Simulation summary

Q: What does ωB97M-V/C-PCM//B3LYP-D4 give for the aqueous cleavage of the Si-O bond of SiF3-OAl(OH)3⁻ (a cluster model of a silicate of Al) by water (3 further explicit waters, in pure water, associative path) (remark: this method missed its lab check; in ωB97M-V/SMD it lies below a neighboring minimum, so is no barrier from that side; includes the metal's uptake of water; the metal may hold too few waters; forms with a further bridge, which can be much lower, were left out)?
A: The ΔG‡ of TS5 measured from the separated reactants (H-transfer step, 25 °C) is 26.6 kJ mol⁻¹.